First-principles data

Within r²SCAN, Ta₄Ru₅Sn (space group P4/mmm) is found to have a calculated electronic band gap Eg with SOC included of 0.00 eV.
Hf₂Pt₃ (space group Cmcm) was studied in r²SCAN, where its calculated electronic band gap Eg with SOC included equals 0.00 eV.
Within HSE, PbLa3I3 (space group I4132) is found to have a calculated electronic band gap Eg with SOC included of 0.00 eV.
Within r²SCAN, Sr₂ZrIrO₆ (space group Fm-3m) is found to have a calculated electronic band gap Eg with SOC included of 0.00 eV.
K₈I₃Br₄Cl (space group R-3m) was studied in r2SCAN+rVV10, where its calculated electronic band gap Eg with SOC included equals 4.28 eV.
SnP₄ (space group P2₁/c) was studied in HSE, where its calculated electronic band gap Eg with SOC included equals 0.00 eV.
Within r²SCAN, Hf₃Rh₅ (space group Cmmm) is found to have a calculated electronic band gap Eg with SOC included of 0.00 eV.
Mg₃In₄Sn (space group C2/m) was studied in r²SCAN, where its calculated electronic band gap Eg with SOC included equals 0.00 eV.
HfZrMoPt (space group F-43m) was studied in r²SCAN, where its calculated electronic band gap Eg with SOC included equals 0.00 eV.
Eu₁₁Zn₆Sb₁₂ (space group C2/m) was studied in r2SCAN+rVV10, where its calculated electronic band gap Eg with SOC included equals 0.00 eV.
Within r²SCAN, Hf₂Ni₃Ag (space group P4mm) is found to have a calculated electronic band gap Eg with SOC included of 0.00 eV.
TiRhPt₆ (space group P4/mmm) was studied in r²SCAN, where its calculated electronic band gap Eg with SOC included equals 0.00 eV.